{"compound": "rutile SnO2", "system": "In–In defect pair (In_Sn–In_Sn), charge -1, spin 1/2, about Cs symmetry, nucleus: Sn with 6 O at 2.04 to 2.07 Å, 4.89 Å from the atom with the most spin, mean of 2 alike", "method": "r2SCAN on HSE06 geometries", "remark": "the isotropic part lacks core polarization", "a_iso(¹¹⁹Sn) [MHz]": 21.2, "axial component b of the tin-119 hyperfine tensor (A∥ = A_iso + 2b) [MHz]": -0.49}